According to r2SCAN+rVV10 with HSE06 band edges, the point defect Alᵢ in Sr₃Al₂As₄ [C2/c] has an emission linewidth at 300 K for hole capture by the +1 charge state of 0.33 eV.